Compound, Symmetry, System, Theory, Remark, Energy relative to the P2 ordering [meV atom⁻¹]
triclinic HfGe3O8, P-1, "P-1 configuration, 46% heteroatomic pairs", optB86b-vdW, doubtful: it includes the strain energy of another functional's geometry, -0.677